Simulation summary

| compound | space group | system | functional | remark | result |
|---|---|---|---|---|---|
| antipolar orthorhombic (Pbca) HfO2 with Tb on 18.8% of the cation sites and compensating vacancies on 4.69% of the O sites | - | stress-free, one quasi-random Hf26Tb6O61 cell | r²SCAN | not checked against measurements; the polar phase is strongly distorted; a more distorted form of the stress-free antipolar phase is lower | energy relative to the polar o-phase (Pca2_1) 33.6 meV per formula unit |
| wurtzite AlN | - | Ca–vacancy complex (CaAl–VN), spin state with total moment 0 μB for defect charge +2 and 1 μB for defect charge +1 | DD-r²SCAN | such barriers missed their lab check, and real ones can be far lower | height of the crossing point above the initial-state minimum in the configuration coordinate diagram, hole capture at q = +1 0.15 eV; Marcus-theory energy barrier to hole capture, initial charge +1 0.10 eV |
| surface step WBr_ads → W_ads + Br_ads on tetragonal WSi2(112) (Si-terminated) with 14.5 Si per nm² preadsorbed | - | slab cell with a surface area of 1.24 nm² | optB88-vdW//rev-vdW-DF2 | the same calculation in rev-vdW-DF2 missed its lab check on clean surfaces' barriers; the surface itself rearranges; the layer rearranges into a lower form than its reference; the barrier may be too high, as the path starts above the reactants' lowest state; the search may have missed a lower arrangement of the layer | activation energy from the adsorbed reactant 0.93 eV |
| non-crystalline In-Ga oxide of metal composition In:Ga = 2:1 | - | O atom (bonded to 2 In and 2 Ga; 2.85 Å from the defect) at an O vacancy holding two H (charge +2; as one H on metal and a hydroxyl; the missing O was bonded to 2 In and 2 Ga; nearest metals Ga at 1.9 Å, In at 2.2 Å, In at 2.3 Å, Ga at 3.3 Å and Ga at 3.5 Å) | r²SCAN | not checked against measurements; a learned potential made the glass; without the cell's charged background, about 0.2 eV higher per unit of positive charge; with the core hole its sign may differ | initial-state chemical shift of the O 1s binding energy from its mean in the defect-free film 0.41 eV; defect-induced initial-state shift in the O 1s binding energy of the same atom 0.02 eV |
| Al0.67Sc0.33N in the NaCl (B1) structure containing 4.17% magnesium and 4.17% titanium on the metal sites | - | σ = 0, single SQS configuration, Al28Sc16Ti2Mg2N48 | HSE06 on r²SCAN+rVV10 geometries | this method missed its lab check | theoretical energy band gap (counting any defect levels) 2.2 eV |
| amorphous In-Ga-Zn oxide (In:Ga:Zn = 1:4:1) | - | Ga atom (bonded to 4 O; 3.58 Å from the defect) (the lower in shift of 2 such) at an O vacancy (charge +2; the missing O was bonded to 2 Ga and 2 Zn; nearest metals Ga at 2.0 Å, Zn at 2.4 Å, Ga at 2.8 Å, Zn at 2.9 Å and Zn at 3.3 Å) | r²SCAN | not checked against measurements; a learned potential made the glass; without the cell's charged background, about 0.2 eV higher per unit of positive charge; with the core hole its sign may differ | initial-state chemical shift of the Ga 1s binding energy from its mean in the defect-free film -0.23 eV; defect-induced initial-state shift in the Ga 1s binding energy of the same atom -0.03 eV |
| Ca-doped wurtzite ZnO with Ca on 25% of cation sites | - | (0001) film under +3% biaxial strain, one quasirandom Zn36Ca12O48 supercell, lowest of the unconstrained polarization-reversal paths found, 48 f.u. reversed | r²SCAN+rVV10 | not checked against measurements | transition-state energy for polarization switching, relative to the initial polar state 28.8 meV per formula unit |
| ZrO2 (polar orthorhombic Pca2₁) doped with La on 12.5% of the cation sublattice and charge-balanced by vacancies on 3.12% of O sites | - | epitaxial constraint: polar phase (111), biaxial strain 0%, orientation of lowest energy for this phase, 1 SQS, Zr28La4O62 | PBEsol | not checked against measurements; the best-oriented polar phase is strongly distorted | shortest edge length of the pseudo-cubic unit cell 5.130 Å; b_pc (a_pc ≤ b_pc ≤ c_pc) 5.187 Å; long-axis lattice parameter of the pseudocubic cell 5.254 Å |
| Ta2AlC | P63/mmc | Pd on Al's site | r²SCAN | not checked against measurements | defect formation energy of dissolved Pd, chemical potentials fixed by bulk Pd and bulk Al 0.27 eV |
| ZrSiO4 | I41/amd | P on Si's site next to a vacancy of Si, charge 0, spin 1/2, about Cs symmetry, nucleus: P with 4 O at 1.53 to 1.55 Å, part of the defect, 3.4 Å from the atom with the most spin | HSE06 | the isotropic part lacks core polarization | eigenvalue of A(³¹P) closest to zero -0.67 MHz; intermediate-magnitude principal value of the ³¹P hyperfine tensor -0.99 MHz; strongest principal phosphorus-31 hyperfine coupling 1.43 MHz |
| clean Cu(100) | - | C atom (bonded to O and Mo; one of 4 alike) of intact adsorbed Mo(CO)6, surface concentration Γ = 0.99 nm⁻² | RPBE ΔSCF on r²SCAN+rVV10 geometries | not checked against measurements; at best metastable, as a reacted form is lower | C 1s core-level shift (work function of the adsorbate-free surface added) with respect to C bound to O and Mo in gaseous molybdenum hexacarbonyl -2.70 eV |
| clean monoclinic HfO2(-111) surface | - | Si atom (bonded to 4 F, and to O of the surface) of intact adsorbed SiF4, surface concentration Γ = 0.76 nm⁻² | PBEsol ΔSCF on r²SCAN+rVV10 geometries | its lab check passed, but had no case like this; at best metastable, as a reacted form is lower | Si 2p3/2 core-level binding energy (CLBE, from the surface's pre-adsorption vacuum level, aligned to one measured peak) 108.62 eV |
| polar Pca2₁ HfO2 with cation-site fractions of 6.25% Y and 3.12% W | - | zero stress, one Hf29Y2WO64 SQS supercell, coherent switching, oxygen moving across the cation planes, Pbcm pathway | PBEsol | not checked against measurements | transition-state energy for polarization switching, relative to the initial polar state 163.9 meV per formula unit; reaction energy of polarization switching, E_final − E_initial, without dopant rearrangement 0.8 meV per formula unit; spontaneous polarization P_s (half the switched charge along c) 67.9 μC cm⁻² |
| TiAl3 | I4/mmm | Cr on Al's site, the lowest of the inequivalent sites, rich limits set by the pure elements or spontaneous vacancies, ignoring other compounds | RPBE on r²SCAN geometries | not checked against measurements | Cr impurity formation energy in the Ti-rich limit, referenced to bulk Cr 0.80 eV; Cr impurity formation energy in the Al-rich limit, referenced to bulk Cr 1.32 eV |
| γ-TiAl(110) slab with one H-for-Al substitution in the top atomic layer of its Al-terminated surface | - | indices of the four-atom cell, H sits at the side of the vacancy, whose formation is included | BEEF-vdW on rescaled rev-vdW-DF2 geometries | the same calculation in rev-vdW-DF2 missed its lab check on pure metals | E_subst(H_Al) relative to ½ H2(g) and Al(s) 0.78 eV; segregation energy relative to the equivalent site 5.5 Å below the surface (negative if this site is favored) -1.45 eV |
| alpha-quartz SiO2 | P3221 | Hf on Si's site next to interstitial Na, charge 0, spin 1/2, about C1 symmetry, nucleus: O with 1 Si at 1.60 Å and 1 Hf at 1.95 Å, 1.95 Å from the atom with the most spin | r²SCAN on HSE06 geometries | this charge is never the stable one; in a test radical the isotropic part was over 25% off the all-electron value | ¹⁷O isotropic hyperfine coupling constant -11.7 MHz; ¹⁷O anisotropic hfi parameter (A∥ − a)/2 -2.46 MHz |
| slab model of the orthorhombic Pca21 HfO2 (001) surface (free-standing, 6 cation layers) | - | c-polar, 1×2 cell, 2 OH⁻ on the +P face and 2 H⁺ on the −P face, 1 Nb-for-Hf and 1 N-for-O per 52 Å² cell, dopants in the surface cation layer at the −P end | LDA on r²SCAN+rVV10 geometries | the same calculation in r2SCAN+rVV10 missed its lab check | segregation energy from the film center, negative if favorable -1.187 eV per Nb |
| PtAl2 | Fm-3m | C1 (fluorite) structure, hydrostatic pressure held at 4 GPa, pulled along [100] with the remaining stresses relaxed to that hydrostatic state, stress and strain zeroed after pressurization | r²SCAN | not checked against measurements; approximate; only a few wavevectors were tested | σ_true at first loss of stability (elastic instability) 6.97 GPa; tensile engineering strain at first instability 8.1 % |
| slab of Pca2_1 Hf0.5Zr0.5O2(111) in contact on both sides with the (111) surface of short-circuited platinum electrodes | - | 6 cation planes thick, ordered alloy, fcc Pt strained to fit the film, abrupt single-domain model, polarization counted from cubic fluorite, with 1/2 N added for each outermost cation at its top interface, polarized toward the top interface, at the interface that the polarization points toward | r²SCAN+rVV10 | not checked against measurements; an electrode reconstructed | interfacial N–Pt contact density (N in the film, Pt in the electrode) 4.4 per nm²; shortest N(film)–Pt(electrode) distance 1.99 Å; interatomic distance averaged over N(film)···Pt(electrode) contacts 1.99 Å; interfacial O–Pt contact density (O in the film, Pt in the electrode) 2.2 per nm²; shortest O(film)–Pt(electrode) distance 2.38 Å; interatomic distance averaged over O(film)···Pt(electrode) contacts 2.38 Å |
| Al4Sb3As | P-43m | C on Sb's site, an ordered alloy, in the growth that favours it most, with chemical potentials relative to the elements of 0 eV for C and -0.09 eV for Sb | r²SCAN+rVV10 with HSE06 band edges | not checked against measurements | ΔE_f(q = -1) with the Fermi energy at the VBM 2.20 eV; midgap formation energy 1.49 eV |
| 4H-SiC | P6_3mc | Mg–Mg complex (MgSi–MgSi), 4H polytype, charge +1, spin 5/2, on the hexagonal site of Si and the quasi-cubic site of Si, about Cs symmetry, nucleus: Si with 4 C at 1.84 to 1.88 Å, 3.89 Å from the atom with the most spin, mean of 2 alike | HSE06 | the isotropic part lacks core polarization | isotropic hyperfine constant a(²⁹Si) 10.7 MHz; anisotropic ²⁹Si hyperfine constant b (A∥ = a + 2b) -0.20 MHz |
| 2H-MoTe2 (P63/mmc) with As on 1.56% of the Te sites (4.1×10²⁰ cm⁻³) | - | bulk layered crystal, periodic array of neutral dopants, at the undoped r2SCAN+rVV10 lattice, no spin-orbit coupling | TASK on r²SCAN+rVV10 geometries | the same calculation in HSE06 missed its lab check; the sampled k-points may miss some valleys | blue shift of the absorption edge of the undoped host at the same hole concentration in jellium 0.087 eV; optical mass m_opt with the acceptors replaced by host atoms and jellium at the same hole count 1.11 m0; bare plasma energy of the undoped host with the same number of holes in jellium 0.711 eV |
| the gas-phase reaction LaCp2(NiPr2) → LaCp2 + NiPr2 | - | - | a collision-limit estimate on CCSD(T)//PBE0-D3(BJ) | not checked against measurements; a large T1 diagnostic | log10 of an upper bound on the high-pressure rate constant in s⁻¹ at 200 °C -18.6; log10 of an upper bound on the high-pressure rate constant in s⁻¹ at 300 °C -11.7; log10 of an upper bound on the high-pressure rate constant in s⁻¹ at 400 °C -6.8 |
| wurtzite GaN | P6_3mc | In–Mn complex (InGa–MnGa), charge +2, spin 1, about C1 symmetry, nucleus: In with 4 N at 2.08 to 2.18 Å, part of the defect, 3.25 Å from the atom with the most spin | HSE06 | - | ¹¹⁵In nuclear quadrupole coupling constant 220 MHz; EFG asymmetry (V_xx − V_yy)/V_zz 0.19; Voronoi atomic spin population ρ 0.008 electrons; integrated s spin density inside the atomic PAW sphere 0.004 electrons; integrated p spin density inside the atomic PAW sphere 0.007 electrons |